compound & space group & case & method & result \\
\hline
monoclinic RhFe5Hf6 & C2/m & Ta_Hf center (next to 6 Fe, 6 Hf and 2 Rh), 1 out of 12 & PBEsol & DOS near EF (about ±0.4 eV) 0.673 states/eV per atom; spin polarization near the Fermi level 30.25 %; total spin moment ms of the cell 2.842 Bohr magnetons; maximum site-projected spin moment 0.509 Bohr magnetons \\
Pt2CuAl & P4/mmm & Ga substituting for Cu, 1 in 8 & HSEsol & DOS near EF (about ±0.4 eV) 0.173 states/eV per atom \\
orthorhombic Cr3MoV4 & Pmmm & Va_V⁰ center (next to 4 Cr and 4 Mo), 32-atom supercell & TM & DOS near EF (about ±0.4 eV) 1.050 states/eV per atom \\
rhombohedral SnCuAu2 & R3m & Li_Au center (10-fold site), 1 out of 16 & r²SCAN & DOS near EF (about ±0.4 eV) 0.303 states/eV per atom \\